DFT results

formula; functional; remark; result
gas-phase reaction TaBr2 → TaBr + Br; ωB97M-V//PBE0-D3(BJ); "a ground state's spin is unsure; spin-orbit coupling is treated only roughly"; "bond-breaking enthalpy at 298 K 432.5 kJ/mol; free energy change ΔG for the reaction at 298 K, 1 bar 397 kJ/mol; free energy change ΔG for the reaction at 500 K, 1 bar 371 kJ/mol; free energy change ΔG for the reaction at 700 K, 1 bar 345 kJ/mol"
gas-phase reaction YCp2Et → YCp2 + Et; ωB97M(2)//PBE0-D3(BJ); not checked against measurements; bond-breaking enthalpy at 298 K 275.3 kJ/mol